Calculated properties

Ca4O(PO4)2 (space group P21) was studied in r2SCAN, where its me*[010] equals 0.55 mₑ, its electron effective mass along [100] equals 0.57 mₑ and its electron effective mass along [001] equals 0.60 mₑ.
tetragonal Co₂Ni₉Pd (space group P4/mmm, no. 123) was studied in r2SCAN, where its Fermi-level density of states equals 1.08 per eV per atom.
monoclinic HgCrNpO₆ (space group C2/c, no. 15) was studied in r2SCAN+U, where its n(Np 5f) per atom summed over filled states equals 3.6, its mean energy of the filled neptunium 5f states measured from the valence band edge equals -2.00 eV, its n(O 2p) per atom summed over filled states equals 4.7 and its mean energy of the filled oxygen 2p states measured from the valence band edge equals -3.22 eV.
orthorhombic SrNiUSe₃ (space group Cmcm, no. 63) was studied in r2SCAN, where its nickel site moment equals -0.42 μ_B and its uranium site moment equals 2.22 μ_B.
meisserite (Na₅UO₂(HSO₄)(SO₄)₃·H₂O) was studied in r2SCAN, where its K0 equals 36 GPa.
tetragonal WRh₂Zn (space group P4/mmm, no. 123) was studied in r2SCAN, where its reflectance at a wavelength of 450 nm equals 60 %, its reflectance at a wavelength of 550 nm equals 56 %, its reflectance at a wavelength of 633 nm equals 59 % and its reflectance at a wavelength of 650 nm equals 60 %.
Within r2SCAN, AgInF6 (space group R-3) is found to have a n(Ag 4d) per atom summed over filled states of 8.9, a mean energy of the filled silver 4d states measured from the valence band edge of -3.34 eV, a n(In 5s) per atom summed over filled states of 0.4, a mean energy of the filled indium 5s states measured from the valence band edge of -4.90 eV, a n(In 5p) per atom summed over filled states of 0.5 and a mean energy of the filled indium 5p states measured from the valence band edge of -3.17 eV.
Within r2SCAN, CoAuZn5 (space group P4/mmm) is found to have an enthalpy of formation of -0.1 eV per atom.
Within r2SCAN, Sc6Ge2Te3Se (space group C2/m) is found to have a wavelength at the reflectance minimum of 490 nm and a reflectivity at the bottom of the spectral dip of 34 %.
Within r2SCAN+U, farringtonite-type MgCo₂(PO₄)₂ is found to have a second-order elastic constant C46 of 1.1 GPa.
Within r2SCAN, CaNi3PdB (space group P6/mmm) is found to have a second-order elastic constant C11 of 226 GPa, a second-order elastic constant C12 of 94.8 GPa, a second-order elastic constant C13 of 98.0 GPa, a second-order elastic constant C33 of 282 GPa and a second-order elastic constant C44 of 53.2 GPa.
Within r2SCAN, hexagonal PbNb₃S₆ (space group P6₃/mcm, no. 193) is found to have a real part of the dielectric function at 633 nm of 13 and an imaginary part of the dielectric constant at a wavelength of 633 nm of 8.4.